DFT results

Crystal  Space group  System  Method  Mean Au 4f7/2 binding energy with a core hole [eV]  Range of the Au 4f7/2 binding energies over the sites [eV]
AuAcSb₂  P4/nmm  element: Au  r2SCAN, with a core hole  84.28  0.00
AuSmSb₂  P4/nmm  element: Au  r2SCAN, with a core hole  84.50  0.00
Cu3Au-type Au₃Li  -  element: Au  r2SCAN, with a core hole  84.14  0.00
Au₄K  I4/mmm  element: Au  r2SCAN, with a core hole  83.47  0.00
AuScSb₂  P3̄m1  element: Au  r2SCAN, with a core hole  84.59  0.00